Calculated properties

Task: estimate the r²SCAN+rVV10 result for As₂S₂Zn₃ [I4₁/amd, #141].
Answer: magnetic moment per atom 0.00 μ_B/atom

Task: estimate the r2SCAN result for Al₃GeS₂ [P3m1, #156].
Answer: magnetic moment per atom 0.00 μ_B/atom

Task: estimate the r2SCAN result for BaPtO3 [C2/m].
Answer: magnetic moment per atom 0.00 μ_B/atom

Task: estimate the r²SCAN+rVV10 result for RbNaLi6Si8O20 [P2/m].
Answer: magnetic moment per atom 0.00 μ_B/atom

Q: What does r²SCAN+rVV10 give for ordered InSe₀.₇₅S₀.₂₅ [P6₃mc, #186]?
A: The magnetic moment per atom is 0.00 μ_B/atom.

Task: estimate the r2SCAN result for GeHf₂Sb₂Zn [P4̄m2, #115].
Answer: magnetic moment per atom 0.00 μ_B/atom

Task: estimate the HSE06+D3 result for AgPt₁₇S₃₆ [P3̄m1, #164] (remark: the magnetic order is undecided).
Answer: magnetic moment per atom 0.02 μ_B/atom

Q: What does r2SCAN give for Ag₅F₄I [C2/m, #12]?
A: The magnetic moment per atom is 0.00 μ_B/atom.